Calculated properties

SnSSe [C2/c], nanosheet, 1 layer thick / r2SCAN+rVV10 / E_vac − E_VBM: 6.63 eV